According to PET-OMAD-S (machine-learned potential), SrLa in P4/mmm (remark: doubtful: the cell and its end members may not have kept one structure) has a ΔH_mix from the Fm-3m end members Sr and La of 226.5 meV per atom.